Simulation summary

rVV10 predicts that a freestanding sheet of MnCoSe2 (space group P-4m2) (1L) (remark: doubtful) has a work function of 4.40 eV.